Computed values

| Compound | Symmetry | Case | Theory | Bulk modulus B [GPa] | measured |
|---|---|---|---|---|---|
| Mn5V3Si16 | No. 11 | - | r²SCAN | 199 | - |
| Hf2Sc5CsSe6S6 | No. 12 | - | r²SCAN+rVV10 | 34 | - |
| Ga4Ag3Se8 | No. 81 | - | r²SCAN+rVV10 | 49 | - |
| Nb6CuTe | Pm-3 | - | r²SCAN | 175 | - |
| NaTa(BO3)2 | R-3 | - | r²SCAN | 66 | - |
| Fe5CoN6 | No. 5 | - | r²SCAN | 163 | - |
| GaMg2NaTe4 | No. 12 | - | r²SCAN+rVV10 | 21 | - |
| CuLiO | No. 139 | - | PBEsol | 78 | - |
| alpha-AgSO4 | No. 15 | - | r²SCAN+rVV10 | 45 | - |
| Rh3IrIn4 | Im-3m | - | r²SCAN+rVV10 | 186 | - |
| Rh2Se3 | No. 148 | - | r²SCAN+rVV10 | 75 | - |
| Ca5LaGe3 | P3m1 | - | PBEsol | 40 | - |
| InHg2Yb | No. 225 | - | r²SCAN+rVV10 | 61 | - |
| Si33C31 | No. 6 | - | r²SCAN | 219 | - |
| Rh4NbTiMg4 | No. 65 | - | r²SCAN | 101 | - |
| Ta2Hf2Ba2RbCsO12 | No. 51 | - | r²SCAN | 97 | - |
| HgIn2Se4 | I-42m | - | r²SCAN+rVV10 | 36 | - |
| InTeS | No. 14 | - | r²SCAN+rVV10 | 37 | - |
| Ge2SO12Se3 | No. 148 | - | r²SCAN+rVV10 | 70 | - |
| zinc-blende InP | - | - | r²SCAN+rVV10 | 71 | bulk modulus 72.5 GPa |
| MnLiO4 | No. 63 | - | r²SCAN+rVV10 | 38 | - |
| Mg2Cd5Zn2S9 | C2 | - | r²SCAN+rVV10 | 66 | - |
| AgHg4Cd6InTe6Se6 | P1 | no spin | r²SCAN+rVV10 | 46 | - |
| TiPdSrBaO6 | No. 216 | - | r²SCAN+rVV10 | 181 | - |
| Cu2SiO4 | No. 141 | - | r²SCAN+U | 115 | - |
| TaBaRbO4 | No. 129 | - | r²SCAN+rVV10 | 100 | - |
| Lu4Sc11O21 | P-1 | - | PBEsol | 187 | - |
| ordered Hf0.5Ti0.5Pd | No. 139 | - | r²SCAN | 156 | - |
| CdCsAs | No. 187 | - | r²SCAN+rVV10 | 30 | - |
| Mg4Sn5O14 | P-1 | - | r²SCAN | 147 | - |
| SrO | No. 194 | - | r²SCAN | 92 | SrO (rocksalt, Fm-3m): bulk modulus 86.7 GPa |
| Hf5BN3 | No. 156 | - | PBEsol | 218 | - |